compound; case; method; remark; result
W(110) (clean surface); "reaction HfCp(NMe2)3 → Hf(C5H5)(NMe2)2* + NMe2* (HfCp(NMe2)3 = (cyclopentadienyl)tris(dimethylamido)hafnium) at a full inhibitor layer of butanethiol (bound by BuSH → C4H9S* + ½ H2; 6.1 per nm²), lateral cell area: 1.48 nm²"; rev-vdW-DF2//r2SCAN+rVV10; "not checked against measurements; from a constrained structure, not a true saddle"; "transition-state level, with the zero of energy at the separated reactants 9.29 eV; energy barrier with respect to the adsorbed state 9.76 eV; inhibitor-induced shift in transition-state energy (inhibited minus uninhibited surface, each at its best site) 11.67 eV"
clean (111) face of CoSi2 exposing a Si-Co-Si triple layer; "tricarbonyl(trimethylenemethane)ruthenium adsorbed on a full inhibitor layer of aniline (bound by aniline → C6H6N* + H*; 3.6 per nm²), in-plane cell area 1.10 nm², pressure of the gas 10 Pa"; transition-state theory on rev-vdW-DF2//r2SCAN+rVV10; "not checked against measurements; with estimated vibrations"; log10 θ_eq of the intact molecule at 250 °C, neglecting reactions -9.5
Cu(111) (clean surface); "(2,4-dimethylpentadienyl)(ethylcyclopentadienyl)ruthenium adsorbed on a full inhibitor layer of acetylacetone (enol) (bound by Hacac → C5H7O2* + ½ H2; 2.7 per nm²), lateral cell area: 1.48 nm²"; transition-state theory on optB88-vdW//r2SCAN+rVV10; "not checked against measurements; with estimated vibrations"; "Arrhenius activation energy of molecular desorption at 250 °C 0.70 eV; log10 of the first-order rate constant for molecular desorption in s⁻¹ at 150 °C 10.6; log10 of the first-order rate constant for molecular desorption in s⁻¹ at 250 °C 12.2"
TiN(111) with a complete layer of O on the next layer's N sites and H on every third O, carrying the product of O-H* + MoF6 → O-MoF5* + HF; reaction MoF5* + H2 → MoHF4* + HF, in-plane cell area 0.93 nm², pressure of the gas 10 Pa; transition-state theory on r2SCAN+rVV10; not checked against measurements; "Arrhenius activation energy referenced to the adsorbed state at 250 °C 1.45 eV; log10 of the pre-exponential factor for the reaction from the adsorbed state in s⁻¹ at 250 °C 9.6; log10 of the rate constant from the adsorbed state in s⁻¹ at 250 °C -4.4; base-10 logarithm of the reverse rate coefficient in s⁻¹ at 250 °C 7.5; log10 of the reactive sticking probability at 250 °C -16.7"
aminated (001) surface of monoclinic HfO2 with bridging NH2 and OH densities of 3.8 and 3.8 nm⁻², respectively; "reaction [C6H6N]* + MoO2Cl2 → Cl* + [C6H6N]MoO2Cl at a full inhibitor layer of aniline (bound by aniline + NH2* → C6H6N* + NH3; 3.8 per nm²), less one molecule per cell,, lateral cell area: 1.06 nm²"; rev-vdW-DF2//r2SCAN+rVV10; "not checked against measurements; in the adsorbed product the ligand only bridges to the surface; the slab has a lower form"; adsorbed-product state energy with respect to the isolated reactants -0.90 eV
amorphous SiO2 with 4.1 OH per nm²; "HfCl4 adsorbed on a full inhibitor layer of phenol (bound by phenol + OH* → C6H5O* + H2O; 4.1 per nm²), less one molecule per cell,, 1.45 nm² cell, gas at 10 Pa"; transition-state theory on HSE06-D3(BJ)//r2SCAN+rVV10; "not checked against measurements; one patch of a glass that a learned potential made; the slab has a lower form; with estimated vibrations"; log10 θ_eq of the intact molecule at 250 °C, neglecting reactions -6.5
Ru(0001) (clean surface); "reaction Ru(acac)2(CO)2 → Ru(acac)2(CO)* + CO* (Ru(acac)2(CO)2 = bis(acetylacetonato)dicarbonylruthenium) at a full inhibitor layer of bis(dimethylamino)dimethylsilane (bound by SiMe2(NMe2)2 → SiC6H17N2* + ½ H2; 1.9 per nm²), in-plane cell area 1.57 nm², pressure of the gas 10 Pa"; transition-state theory on r2SCAN+rVV10; "not checked against measurements; from a constrained structure, not a true saddle; the inhibitors move aside, over an unknown barrier; the top may be a constrained point on the way into the layer; the top may be too high; with estimated vibrations"; "log₁₀ of the net reaction rate per surface site (s⁻¹) at 150 °C, side reactions ignored -12.8; log₁₀ of the net reaction rate per surface site (s⁻¹) at 250 °C, side reactions ignored -11.0; log₁₀ of the net reaction rate per surface site (s⁻¹) at 350 °C, side reactions ignored -9.8"
Si(100)-(2×1), with one H on each dimer atom, carrying the product of RuO4 → RuO3* + O* (with further changes of bonds, opening one of the surface's Si-Si bonds, with one of its O inserted into a bond of the surface); reaction RuO(μ-O)2* + H2 → RuH(OH)(μ-O)2*, 1.18 nm² cell, gas at 10 Pa; transition-state theory on rev-vdW-DF2//r2SCAN+rVV10; "not checked against measurements; its electronic state is in doubt; other bonds change too; the precursor's own reaction is doubtful; the reference surface relaxed to a lower form; the surface rearranged as it relaxed"; base-10 logarithm of the reverse rate coefficient in s⁻¹ at 250 °C 4.0
amorphous MoO3 with 4.1 OH per nm² (a model of molybdenum's native oxide); "reaction Ru(tmm)(CO)3 → Ru(tmm)(CO)2* + CO (Ru(tmm)(CO)3 = tricarbonyl(trimethylenemethane)ruthenium) at a full inhibitor layer of pyridine (bound by pyridine → C5H4N* + H*; 2.0 per nm²), 1.46 nm² cell, gas at 10 Pa"; transition-state theory on HSE06-D3(BJ)//r2SCAN+rVV10; "not checked against measurements; its electronic state is in doubt; one patch of a glass that a learned potential made; with estimated vibrations"; "base-10 logarithm of the reverse rate coefficient in s⁻¹ at 250 °C 9.0; E_A (Arrhenius) for volatile product desorption at 250 °C 0.27 eV; log10 k_des (k_des in s⁻¹) for the gaseous product at 250 °C 11.6; log10 of the reactive sticking probability at 250 °C -13.1"
Mo(110) (clean surface); full inhibitor layer of pinacolborane (bound by HBpin → BC6H12O2* + ½ H2), 1.54 nm² surface unit cell, packing density 2.6 molecules/nm²; r2SCAN+rVV10; this method missed its lab check on layers' densities and losses; average reaction energy per molecule -1.66 eV
pair of bare Ru(0001) and, as its reference, amorphous TiO2 with 4.1 OH/nm²; initial uptake of (ethylcyclopentadienyl)(pyrrolyl)ruthenium with no inhibitor, precursor partial pressure 10 Pa; transition-state theory on rev-vdW-DF2//r2SCAN+rVV10 (no better than guessing on published processes); "this method missed its lab check on sticking probabilities; first steps on ideal surfaces, not a film's selectivity; one patch of a glass that a learned potential made; this approach missed its lab check on selectivity; uptake on Ru(0001) may be too high"; log10 of the Ru(0001)/TiO2 uptake rate ratio at 150 °C 0.2
amorphous-like RuO2 layer on Ru(0001) with 3.8 surface OH per nm² (modelling Ru's native oxide); "reaction [C4H9S]* + HfCl4 → Cl* + [C4H9S]HfCl3 at a full inhibitor layer of butanethiol (bound by BuSH + OH* → C4H9S* + H2O; 3.8 per nm²), less one molecule per cell,, in-plane cell area 1.57 nm², pressure of the gas 10 Pa"; transition-state theory on optB88-vdW//r2SCAN+rVV10; "not checked against measurements; from a constrained structure, not a true saddle; its electronic state is in doubt; one patch of a glass that a learned potential made; the reference layer relaxed to a lower form; the separated products may be too high; with estimated vibrations"; "log₁₀ of the net reaction rate per surface site (s⁻¹) at 150 °C, side reactions ignored -16.4; log₁₀ of the net reaction rate per surface site (s⁻¹) at 250 °C, side reactions ignored -9.7; log₁₀ of the net reaction rate per surface site (s⁻¹) at 350 °C, side reactions ignored -6.9"
amorphous Al2O3 with 7.2 OH per nm², carrying the product of O-H* + MoO2Br2 → O-MoO2Br* + HBr; reaction MoO2Br* + H2 → MoHO2* + HBr, 1.11 nm² cell, gas at 10 Pa; transition-state theory on r2SCAN+rVV10; "not checked against measurements; one patch of a glass that a learned potential made; the slab has a lower form"; "Arrhenius activation energy referenced to the adsorbed state at 250 °C 1.61 eV; log10 of the pre-exponential factor for the reaction from the adsorbed state in s⁻¹ at 250 °C 10.7; log10 of the rate constant from the adsorbed state in s⁻¹ at 250 °C -4.8; base-10 logarithm of the reverse rate coefficient in s⁻¹ at 250 °C 8.3; E_A (Arrhenius) for volatile product desorption at 250 °C 0.23 eV; log₁₀ of the Arrhenius prefactor for desorption of the gaseous reaction product, in s⁻¹, at 250 °C 14.3"
N-bound WF5 fragment from the reaction of WF6 with surface N-H (byproduct HF) on amorphous Si3N4 having 4.3 NH2 and 4.3 NH per nm²; reaction WF5* + H2 → WHF4* + HF, in-plane cell area 1.16 nm², pressure of the gas 10 Pa; transition-state theory on HSE06-D3(BJ)//r2SCAN+rVV10; "not checked against measurements; its edge-sharing tetrahedra may be unusually reactive; one patch of a glass that a learned potential made; the precursor's own reaction is doubtful; the slab has a lower form"; "Arrhenius activation energy referenced to the adsorbed state at 250 °C 1.06 eV; log10 of the rate constant from the adsorbed state in s⁻¹ at 250 °C 1.7; base-10 logarithm of the reverse rate coefficient in s⁻¹ at 250 °C 10.8; E_A (Arrhenius) for volatile product desorption at 250 °C 0.56 eV; log10 k_des (k_des in s⁻¹) for the gaseous product at 250 °C 9.6; log10 of the reactive sticking probability at 250 °C -12.3"
amorphous WO3 with 4.1 OH per nm² (a model of tungsten's native oxide), carrying the product of O-H* + Mo(cht)(CO)3 → O-Mo(CO)3(cht·H)*; H2 adsorbed, lateral cell area: 1.46 nm²; r2SCAN+rVV10; "not checked against measurements; one patch of a glass that a learned potential made; the precursor's own reaction is doubtful"; molecular adsorption energy, E(surface + molecule) − E(surface) − E(molecule) -0.10 eV